r²SCAN run on Sn₃Zn₂CdS₃Se₃ (P31m, No. 157) finished: formation energy = -0.49 eV/atom
PBEsol run on chalcopyrite CuInSe2 (I-42d), +3% biaxial strain in the (001) plane, other dimensions held finished: mean distance to the nearest neighbour = 2.503 Å, shortest distance from In to its first shell of neighbours = 2.665 Å, longest distance from In to its first shell of neighbours = 2.665 Å